Calculated properties

AMSET without the carriers' screening of phonons (r²SCAN's bands fitted to HSE06's, with spin-orbit coupling) run on ordered Cd0.5Zn0.5O (space group P3m1) finished: polar optical phonon (POP) fraction of intrinsic hole scattering at 600 K = 84 %, AMSET p-type PF_best/PF_worst at 600 K and the optimal doping for the best axis = 1.2, p-type PF_max (AMSET, best axis, 600 K) = 8.8 μW/(cm K²), σ (p = 10¹⁹ cm⁻³, 600 K, AMSET) = 4 S/cm, hole mobility at p = 10¹⁹ cm⁻³ and 600 K (AMSET) = 2 cm²/(V s)
strained cells' stresses (r²SCAN) run on YAuTe2 (space group P3m1), temperature: 900, bands: hse06, carriers: holes, doping: 19 finished: AMSET input longitudinal modulus = 77 GPa
r²SCAN run on CaCeN2 (space group R-3m) finished: formation energy per atom = -1.5 eV atom⁻¹
Boltzmann equation in the hybrid HSE06 run on CaTiO3 (space group R-3), temperature: 300 finished: HSE06 lattice thermal conductivity κ_lat at room temperature, averaged over x, y and z = 7.5 W/(m K), HSE06 Boltzmann-transport lattice thermal conductivity κl along the poorest-conducting direction at room temperature = 7.04 W/(m K), κL anisotropy (max/min) at room temperature from the HSE06 phonon BTE = 1.11, mean ratio of phonon linewidth to phonon frequency at room temperature from the Boltzmann equation with HSE06 force constants = 2.75 %, relative weight of the Wigner coherence term in κ_lat at room temperature (BTE with the HSE06 hybrid functional) = 8.02 %; vs expt.: CaTiO3 (Pnma): thermal conductivity 4.7 W/(m K) (ceramic, 298 K, 2.2% porosity)
r²SCAN's bands fitted to HSE06's (with spin-orbit coupling) run on omeiite (OsAs2) (space group Pnnm), temperature: 300, bands: hse06, carriers: electrons, doping: 19 finished: energy gap Eg of the band structure used, at the HSE06+SOC level = 1.20 eV
HSE06 run on TiMo3N4 (space group P-6m2) finished: formation energy per atom = -0.7 eV atom⁻¹
r²SCAN run on Mo7Re4RuAl2 (space group P4/mmm) finished: rigidity modulus = 132 GPa, Young's modulus = 341 GPa
GGA-PBEsol run on NaV2Te4 (space group C2/m) finished: largest local moment = 0.51 Bohr magnetons, magnetization = 0.00 T, spin polarization ratio at the Fermi energy (absolute value) = 0.00 %
r²SCAN run on Co3Ni4CuSi16(11-20) surface (space group R-3m), NSP calculation finished: surface energy per unit area = 1.5 J m⁻²
r²SCAN run on Li19Cu2Zn3Si8 (space group P-4) finished: magnetization M = 0.0 μB/atom
r²SCAN+U run on Na6Fe3(PO4)4 (space group I-43d) finished: min. optical phonon freq. = 45 cm^-1
r²SCAN run on Heusler LiPd2Ga(331) surface finished: vacuum work function = 3.9 eV
r²SCAN run on CdGeTe2 (space group P3m1) finished: ε_elec from r2SCAN = 14.33
r²SCAN+rVV10 run on KVCl6(41-50) surface (space group R-3) finished: surface energy per unit area = 0.2 J m⁻²
r²SCAN's bands fitted to HSE06's (with spin-orbit coupling) run on B2CS (space group I-42d) finished: energy gap Eg of the band structure used, at the HSE06+SOC level = 2.20 eV
r²SCAN run on La3Cu3Bi2Sb2(211) surface (space group I213) (remark: may be polar) finished: surface energy per unit area = 1.0 J m⁻²